Calculated properties

r2SCAN gives an Oᵢ[0] center in NbPt₈ (space group I4/mmm) (27-atom simulation cell) a maximum host-atom displacement Δr_max of 0.292 Å. r2SCAN predicts that an Oᵢ[0] center in CuPt₅ (space group P4/mmm) (24-atom simulation cell) has a maximum host-atom displacement Δr_max of 0.264 Å. r2SCAN predicts that a Va_C[0] center (site 4 of 4) in C₄Ge₇Si (space group P3m1) (36-atom simulation cell) has a maximum host-atom displacement Δr_max of 0.249 Å. r2SCAN predicts that an Oᵢ[0] center in Hg₂Se₂Te₃Zn₃ (space group Cm) (30-atom simulation cell) has a maximum host-atom displacement Δr_max of 0.438 Å. r2SCAN gives a neutral N interstitial in Hf2TaNbC4 (space group I4/mmm) (32-atom cell) a maximum host-atom displacement Δr_max of 0.605 Å. r2SCAN predicts that an Oᵢ[0] center in CoTi₃ (space group Cmcm) (24-atom simulation cell) has a maximum host-atom displacement Δr_max of 0.611 Å. r2SCAN gives a neutral H interstitial in MgCd3O4 (space group Cmmm) (32-atom cell) a maximum host-atom displacement Δr_max of 0.358 Å. r2SCAN predicts that a Luᵢ[0] center in Ge₆Lu₄Rh₇ (space group Im3̄m) (34-atom simulation cell) has a maximum host-atom displacement Δr_max of 1.165 Å. r2SCAN gives an Oᵢ[0] center in Al₆NbTi₅ (space group Immm) (36-atom simulation cell) a maximum host-atom displacement Δr_max of 0.242 Å. r2SCAN predicts that a neutral Ni interstitial in SrNiSi (space group P4/nmm) (24-atom cell) has a maximum host-atom displacement Δr_max of 0.049 Å. r2SCAN gives a neutral O interstitial in Ba3Sc2ZrO9 (space group P-3m1) (30-atom cell) a maximum host-atom displacement Δr_max of 0.619 Å. r2SCAN gives a neutral Cr interstitial in AgTl2CrCl6 (space group C2/m) (30-atom cell) a maximum host-atom displacement Δr_max of 0.594 Å. r2SCAN gives a neutral H interstitial in ZrVSi2O7 (space group C2) (33-atom cell) a maximum host-atom displacement Δr_max of 0.445 Å. r2SCAN predicts that an Yᵢ[0] center in Mg₂Y₃ (space group P4/mmm) (40-atom simulation cell) has a maximum host-atom displacement Δr_max of 0.464 Å. r2SCAN predicts that a Hᵢ[0] center in Ca₃SrZn₈ (space group P3m1) (36-atom simulation cell) has a maximum host-atom displacement Δr_max of 0.184 Å. r2SCAN predicts that a Hᵢ[0] center in Cd₅S₅TeZn (space group Cm) (36-atom simulation cell) has a maximum host-atom displacement Δr_max of 1.218 Å. r2SCAN gives a neutral H interstitial in Ba2Ag2SeTeF2 (space group P4mm) (32-atom cell) a maximum host-atom displacement Δr_max of 0.303 Å. r2SCAN gives a neutral Cl interstitial in K3YCl6 (space group R-3) (30-atom cell) (remark: doubtful: the cell, or its vacuum, may be too small for this result) a maximum host-atom displacement Δr_max of 1.145 Å. PBEsol gives a Hᵢ[0] center in Ba₂MgO₆U (space group Fm3̄m) (40-atom simulation cell) a maximum host-atom displacement Δr_max of 0.488 Å. r2SCAN predicts that a Fᵢ[0] center in CrCsTe₂ (space group R3m) (28-atom simulation cell) has a maximum host-atom displacement Δr_max of 0.124 Å. PBEsol predicts that a Cᵢ[0] center in CsCl-type neptunium arsenide (space group Pm3̄m) (32-atom simulation cell) has a maximum host-atom displacement Δr_max of 0.272 Å. PBEsol gives an Oᵢ[0] center in Al₃As₇Ga₄ (space group C2) (28-atom simulation cell) a maximum host-atom displacement Δr_max of 0.744 Å. PBEsol gives a Hᵢ[0] center in rutile-type ruthenium(IV) oxide (24-atom simulation cell) a maximum host-atom displacement Δr_max of 0.260 Å. PBEsol predicts that an Al_Zr[0] center (14-fold site) in Al₂FeZr₆ (space group P6̄2m) (27-atom simulation cell) has a maximum host-atom displacement Δr_max of 0.044 Å. r2SCAN gives a Biᵢ[0] center in BaBiO₆Os (space group P312) (27-atom simulation cell) a maximum host-atom displacement Δr_max of 0.440 Å. r2SCAN gives a Va_Pt[0] center (11-fold site) in PbPt₅Si (space group P4/mmm) (28-atom simulation cell) a maximum host-atom displacement Δr_max of 0.183 Å. r2SCAN gives a Cᵢ[0] center in C₂N₂Nb₃Ta (space group P6̄m2) (32-atom simulation cell) a maximum host-atom displacement Δr_max of 0.374 Å. PBEsol gives an Oᵢ[0] center in GeO₅SnSr (space group C2/c) (32-atom simulation cell) a maximum host-atom displacement Δr_max of 0.332 Å. PBEsol gives a Naᵢ[0] center in sodium gadolinium sulfide (NaGdS₂) (space group R3̄m) (28-atom simulation cell) a maximum host-atom displacement Δr_max of 0.413 Å. r2SCAN gives a neutral O interstitial in Al3BN2P2 (space group P3m1) (32-atom cell) a maximum host-atom displacement Δr_max of 0.206 Å. r2SCAN predicts that a Mo_Ta[0] center (site 2 of 2) in Mo₃Ta₄ (space group R3̄m) (28-atom simulation cell) has a maximum host-atom displacement Δr_max of 0.033 Å. r2SCAN predicts that a Cuᵢ[0] center in AsGa₄InSb₄ (space group Cm) (30-atom simulation cell) has a maximum host-atom displacement Δr_max of 0.071 Å.